First-principles data

r2SCAN run on LaNi3Cu2 (Cmmm) finished: plasma energy ħω_p = 3.86 eV, root mean square (RMS) electron velocity on the Fermi surface = 4.12 ×10⁵ m/s, resistivity–mean free path product (ρλ) = 14.4 ×10⁻¹⁶ Ω m², smallest principal plasma frequency = 3.44 eV, highest plasma frequency ω_p in any direction = 4.45 eV, product of resistivity and electron mean free path along the most favourable axis = 11.2 ×10⁻¹⁶ Ω m²
r2SCAN run on Ca4Al (Ibam) finished: orbital-resolved DOS at E_F for Ca 3d (eV⁻¹ per Ca atom) = 0.77, orbital-resolved DOS at E_F for Al 3p (eV⁻¹ per Al atom) = 0.93
r2SCAN run on CaPt2SnSi (P4/nmm) finished: principal component of the electric field gradient at the silicon site = -2.17 ×10²¹ V/m², (V_xx − V_yy)/V_zz at the Si site = 0.00
r²SCAN+rVV10 run on KBiSn2Br8 (P2/m) finished: ΔE_f = -0.98 eV per atom
r2SCAN run on GdSnGe (Cmcm) finished: optical dielectric constant (real part, 633 nm) = -1.0, imaginary part of the dielectric function at 633 nm = 16
HSE06 run on CaLaAgFeO6 (Pc) finished: calculated direct gap E_g^dir = 1.63 eV
r2SCAN run on V10Si6N (P-31m) finished: average Bader charge of V = 0.92 e, average Bader charge of Si = -1.25 e, average Bader charge of N = -1.68 e
r2SCAN run on MgTaB4 (Immm) finished: elastic tensor component C44 = 183 GPa, elastic tensor component C55 = 207 GPa, elastic tensor component C66 = 264 GPa
r²SCAN+rVV10 run on KCdPuTe3 (Cmcm) finished: principal component of the electric field gradient at the potassium site = 0.33 ×10²¹ V/m², (V_xx − V_yy)/V_zz at the K site = 0.88, size of the K NMR quadrupolar coupling C_Q = 0.480 MHz, max. NQR freq. (K) = 0.269 MHz, principal component of the electric field gradient at the cadmium site = -5.15 ×10²¹ V/m², (V_xx − V_yy)/V_zz at the Cd site = 0.50
r2SCAN run on CsV2AsO8 (P-3) finished: formation energy relative to the convex hull = 14 meV atom⁻¹, cohesive energy per atom = 5.13 eV per atom, crystallographic density D_x = 3.76 g/cm^3
r2SCAN run on HZO (P21/c) finished: principal component of the electric field gradient at the hafnium site = 15.5 ×10²¹ V/m², (V_xx − V_yy)/V_zz at the Hf site = 0.86, size of the Hf NMR quadrupolar coupling C_Q = 1261 MHz, max. NQR freq. (Hf) = 249 MHz, principal component of the electric field gradient at the zirconium site = 7.36 ×10²¹ V/m², (V_xx − V_yy)/V_zz at the Zr site = 0.65
r²SCAN+rVV10 run on Th6As2P3S (C2/m) finished: CIE 1976 lightness = 53, a* value = 17, CIELAB b* = -4, CIE 1976 a,b chroma = 17
r2SCAN run on CsCN3O6 (P21/c) finished: m_e*[010] = 11 m_0, electron effective mass m_e* at 12° from a = 16 m_0
r2SCAN run on NaAcPdO3 (Immm) finished: electron density-of-states effective mass = 2.3 m_0, N_c at 300 K = 8.7e+19 cm^-3, CB1–CB2 separation = 0.12 eV, hole eff. mass = 1.2 m_0, m*_DOS,h = 6.1 m_0, effective density of states in the valence band at 300 K = 3.8e+20 cm^-3
HSE06 run on Cs2VI2Br4 (I4/mmm) finished: largest absolute integrated magnetization in any V atomic sphere = 1.07 μ_B
r²SCAN + spin-orbit coupling run on sodium ditungstate (Cmc21) finished: magnitude of the valence-band spin splitting = 0.00 meV, magnitude of the conduction-band spin splitting = 57 meV, conduction-band spin-splitting coefficient α = 0.42 eV Å
r2SCAN run on RbGaAs2O7 (P-1) finished: Rb 4p orbital occupancy per atom = 6.0, occupied Rb 4p band center relative to the valence band maximum = -8.15 eV, Ga 4s orbital occupancy per atom = 0.5, occupied Ga 4s band center relative to the valence band maximum = -6.57 eV, Ga 4p orbital occupancy per atom = 0.8, occupied Ga 4p band center relative to the valence band maximum = -4.40 eV
r²SCAN+U+rVV10 shifted to the HSE06 gap run on RbPbCoCl5 (C2/c) finished: refractive index at 589 nm nearly normal to the bc plane = 1.79, refractive index (589 nm, 5° from c) = 1.82, b-axis refractive index at 589 nm = 1.82
r²SCAN+rVV10 run on C10H10BCl3CuF4N2S2 (P-1) finished: calculated band gap = 1.33 eV
r2SCAN run on TiAl3-type Pd3Tl (I4/mmm) finished: CIE 1976 lightness = 82, a* value = 0.00, CIELAB b* = 6, CIE 1976 a,b chroma = 6
r²SCAN+rVV10 run on BaCa3Ni (Pmn21) finished: ratio of absorption cross-section to particle volume for a small sphere suspended in water at wavelengths of 400 to 700 nm = 44 μm²/μm³, ratio of absorption cross-section to particle volume for a small sphere suspended in water at wavelengths of 700 to 1350 nm = 7.2 μm²/μm³
r2SCAN run on CaMg4Si2 (P42/mnm) finished: ρλ product along the least favorable axis = 32.2 ×10⁻¹⁶ Ω m²
r²SCAN+U run on SrMgVF6 (P-31c) finished: J_s = 0.27 T
r2SCAN run on Sr3IrGa (Pmmn) finished: orbital-resolved DOS at E_F for Sr 4d (eV⁻¹ per Sr atom) = 0.43, orbital-resolved DOS at E_F for Ir 5d (eV⁻¹ per Ir atom) = 0.39, orbital-resolved DOS at E_F for Ga 4s (eV⁻¹ per Ga atom) = 0.032, orbital-resolved DOS at E_F for Ga 4p (eV⁻¹ per Ga atom) = 0.82
r2SCAN run on LaMg2CrN4 (Pmn21) finished: J_s = 0.11 T
r2SCAN run on BaPt2Ge (Pnma) finished: optical dielectric constant (real part, 633 nm) = -0.38, imaginary part of the dielectric function at 633 nm = 23
r2SCAN run on Ag10In6Ga (P-31m) finished: CIE 1976 lightness = 90, a* value = 0.00, CIELAB b* = 1, CIE 1976 a,b chroma = 1
r2SCAN run on Ba3Au2 (P-3m1) finished: average Bader volume per Ba atom = 32.8 Å³, average Bader volume per Au atom = 45.3 Å³
r2SCAN run on TaMn4Zn (F-43m) finished: ratio of absorption cross-section to particle volume for a small sphere suspended in water at wavelengths of 400 to 700 nm = 12 μm²/μm³, ratio of absorption cross-section to particle volume for a small sphere suspended in water at wavelengths of 700 to 1350 nm = 3.0 μm²/μm³
r²SCAN+U run on Mg2Cr3O8 (P-1) finished: average Bader volume per Mg atom = 5.0 Å³, average Bader volume per Cr atom = 6.8 Å³, average Bader volume per O atom = 12.9 Å³
r²SCAN+rVV10 run on Cs2NaDyBr6 (Fm-3m) (remark: 4f levels left out) finished: formation energy relative to the convex hull = 0.0 meV atom⁻¹, crystallographic density D_x = 4.40 g/cm^3
r2SCAN run on Sc2PtCuGa4 (Amm2) finished: orbital-resolved DOS at E_F for Sc 3d (eV⁻¹ per Sc atom) = 0.61, orbital-resolved DOS at E_F for Pt 5d (eV⁻¹ per Pt atom) = 0.12, orbital-resolved DOS at E_F for Cu 3d (eV⁻¹ per Cu atom) = 0.084, orbital-resolved DOS at E_F for Ga 4s (eV⁻¹ per Ga atom) = 0.018, orbital-resolved DOS at E_F for Ga 4p (eV⁻¹ per Ga atom) = 0.17